Computed values

1. Ni2SeTe2 (100) surface in P-1, t_film = 10.9 Å: HSE06 hybrid DFT electron work function 5.03 eV
2. BiTeS (110) surface in C2/m, t_film = 4.1 Å: DFT-LDA (remark: doubtful) electron work function 4.39 eV
3. Mg4Rh2PtAu (10-10) surface in R-3m, t_film = 5.1 Å: DFT (PBEsol) electron work function 4.00 eV
4. Rh3CuZn2 (010) surface in Cmmm, t_film = 12.6 Å: HSE06 hybrid DFT electron work function 4.89 eV
5. Sc5Ni4Zn (101) surface in P4/mmm, t_film = 12.4 Å: r2SCAN meta-GGA electron work function 3.74 eV
6. Zr2ZnN in R-3m, (11-20) surface, 4.9 Å film: r2SCAN meta-GGA electron work function 3.54 eV
7. Pd7Cu4In in P-1, (001) surface, 6.6 Å film: optPBE-vdW electron work function 5.23 eV
8. Pd3In in Pm-3m, (311) surface, 3.6 Å film: r2SCAN meta-GGA electron work function 4.59 eV